## Cr4V16AsTe15 (Pm)
DFT-r2SCAN results
shear modulus: 35 GPa
Young's modulus: 85 GPa

## BaBe3O4 (P6322)
DFT-r2SCAN results
shear modulus: 81 GPa
Young's modulus: 205 GPa